According to r²SCAN+rVV10, a surface Al atom (bonded to 6 Al, and to C of the adsorbate; 0.6 Å above the adsorbate-free surface's top heavy atom) beside reacted ZnEt2 (split into C2H5Zn (on Al) and C2H5 (on Al)) on bare Al(111) (coverage 0.91 per nm²) (remark: other products may be lower) has a shortest Al–Al bond length of 2.88 Å, a longest Al-Al bond distance of 2.90 Å and an Al(surface)-C(adsorbate) bond distance of 2.02 Å.